orthorhombic MnMoSb2 (Pnnm) was studied in r2SCAN+rVV10, where its density equals 8.35 g/cm³, its energy above competing phases equals 63 meV/atom, its cohesive energy equals 3.83 eV/atom and its states at Fermi level equals 0.08 per eV per atom. Within r2SCAN+rVV10, rhombohedral Hf2NiGeTe5 (R3m) is found to have a density of 8.08 g/cm³, an energy above competing phases of 165 meV/atom, a cohesive energy of 4.44 eV/atom and a states at Fermi level of 0.24 per eV per atom. Within r2SCAN, monoclinic Nb5ZrC6 (C2/m) is found to have a density of 7.55 g/cm³, an energy above competing phases of 9 meV/atom, a cohesive energy of 7.66 eV/atom and a states at Fermi level of 0.34 per eV per atom. Within r2SCAN+U, monoclinic HfMnLaO5 (Pc) is found to have a density of 7.20 g/cm³ and an energy above competing phases of 67 meV/atom. Within r2SCAN+rVV10, orthorhombic ScBe2SmS5 (Amm2) is found to have a density of 3.76 g/cm³, an energy above competing phases of 82 meV/atom and a states at Fermi level of 0.04 per eV per atom. triclinic InNiLa2O6 (P-1) was studied in r2SCAN+U, where its density equals 7.09 g/cm³ and its energy above competing phases equals 34 meV/atom. hexagonal CrHfAs (P-62m) was studied in r2SCAN, where its density equals 10.36 g/cm³, its energy above competing phases equals 130 meV/atom, its cohesive energy equals 4.88 eV/atom and its states at Fermi level equals 0.63 per eV per atom. Within r2SCAN+rVV10, monoclinic Re(NH3)2O(OH)2·2H2O (C2/m) is found to have a density of 3.25 g/cm³, an energy above competing phases of 45 meV/atom, a cohesive energy of 3.83 eV/atom and a states at Fermi level of 0.04 per eV per atom. Within r2SCAN, hexagonal IrReB2 (P-6m2) (no spin) is found to have a density of 15.73 g/cm³, a cohesive energy of 7.02 eV/atom and a states at Fermi level of 0.374 per eV per atom. Within r2SCAN, perovskite GaYO3 (Pnma) (no spin) is found to have a density of 6.25 g/cm³ and a cohesive energy of 6.10 eV/atom. monoclinic Sn2PO4F (P2_1/c) (no spin) was studied in r2SCAN+rVV10, where its density equals 4.33 g/cm³ and its cohesive energy equals 4.92 eV/atom. Within r2SCAN, Zr2TaW3C3 (P4/mmm) is found to have a density of 12.81 g/cm³, a cohesive energy of 7.86 eV/atom and a states at Fermi level of 0.548 per eV per atom.